We ran r2SCAN meta-GGA on the (105) surface plane of Pd2Ti3 [No. 139] and found that its work function Φ is 4.13 eV.

We ran r2SCAN meta-GGA on the (010) surface plane of PdNi2P [No. 63] (non-spin-polarized) and found that its work function Φ is 4.64 eV.

We ran r2SCAN meta-GGA on the (331) surface plane of Rh2MgSb [No. 225] and found that its work function Φ is 3.99 eV.

When the (100) surface plane of RbN2 [No. 71] is calculated with r2SCAN meta-GGA, the work function Φ is 1.99 eV.

We ran r2SCAN meta-GGA on the (112) surface plane of GaPt2LaSi [No. 129] and found that its work function Φ is 3.84 eV.

We ran r2SCAN meta-GGA on the (112) surface plane of PtPdCeGe2 [No. 129] and found that its work function Φ is 3.97 eV.

When the (123) surface plane of AlMo5V6 [No. 71] is calculated with r2SCAN meta-GGA, the work function Φ is 4.68 eV.

We ran r2SCAN meta-GGA on the (110) surface plane of FeTaAs [No. 62] and found that its work function Φ is 4.68 eV.

We ran r2SCAN meta-GGA on the (131) surface plane of Pt5Mn [No. 65] and found that its work function Φ is 5.34 eV.

We ran r2SCAN meta-GGA on the (100) surface plane of Fe6GeB2 [No. 71] and found that its work function Φ is 3.95 eV.

When the (110) surface plane of Ti5S4 [No. 87] is calculated with r2SCAN meta-GGA, the work function Φ is 3.50 eV.

We ran r2SCAN meta-GGA on the (110) surface of ZrVMo [Imma] and found that its work function Φ is 3.80 eV.

We ran r2SCAN meta-GGA on the (001) surface plane of Pt3Co8 [No. 12] and found that its work function Φ is 4.51 eV.

We ran r2SCAN meta-GGA on the (100) surface of NiAl3 [Pnma] (no spin) and found that its work function Φ is 4.30 eV.

We ran r2SCAN meta-GGA on the (101) surface plane of CuAl2-type NiTa2 (non-spin-polarized) and found that its work function Φ is 4.34 eV.

We ran r2SCAN meta-GGA on the (010) surface plane of NiFe2B [No. 62] and found that its work function Φ is 3.77 eV.

We ran r2SCAN+rVV10 on the (0001) surface plane of Sn3Zr5B [No. 193] and found that its work function Φ is 3.41 eV.

When the (111) surface of IrGe2 [Fm-3m] is calculated with r2SCAN meta-GGA, the work function Φ is 4.77 eV.

We ran r2SCAN meta-GGA on the (11-2) surface of Pd3Au7 [C2/m] and found that its work function Φ is 5.24 eV.

We ran r2SCAN meta-GGA on the (101) surface plane of GaNiTa4 [No. 124] (non-spin-polarized) and found that its work function Φ is 4.30 eV.

When the (110) surface plane of InAu2Sc [No. 225] is calculated with r2SCAN meta-GGA, the work function Φ is 4.23 eV.

When the (10-17) surface of Ca2Al3Si [R-3m] is calculated with r2SCAN meta-GGA, the work function Φ is 3.21 eV.

When the (103) surface plane of Al2CoMn [No. 123] is calculated with r2SCAN meta-GGA, the work function Φ is 4.39 eV.

When the (110) surface of MnFeGa2 [P4/mmm] is calculated with r2SCAN meta-GGA, the work function Φ is 4.07 eV.